We ran Boltzmann equation in r2SCAN on spinel MgRh₂O₄ (temperature: 300) and found that its mean lattice thermal conductivity in r2SCAN at 300 K is 55.8 W/(m K), its lattice thermal conductivity in its worst direction at 300 K by the Boltzmann equation in r2SCAN is 55.83 W/(m K), its ratio of the best direction's lattice thermal conductivity to the worst's at 300 K by the Boltzmann equation in r2SCAN is 1.00, its mean width of the phonons, as a share of their frequency, at 300 K by the Boltzmann equation in r2SCAN is 0.5 % and its share of the lattice thermal conductivity that is tunnelling between modes at 300 K by the Boltzmann equation in r2SCAN is 1 %.